When the reaction Cu(dmap)2* → Cu(dmap)* + dmap* on Al-terminated θ-CuAl2(001) precovered with 16.4 H per nm² (1.83 nm² cell, dmap: 1-dimethylamino-2-propoxide) is calculated with rev-vdW-DF2 (remark: the surface itself rearranges; the layer rearranges into a higher form than its reference, and a lower one may exist; may include a further rebuilding of the surface), the length of the breaking Cu-O bond in the transition state is 2.43 Å, the absolute value of the transition-state imaginary frequency, frozen slab is 31 cm-1, the net Bader charge on the adsorbate in the activated complex is -1.89 e and the zero-point energy correction to the forward activation energy is -0.01 eV.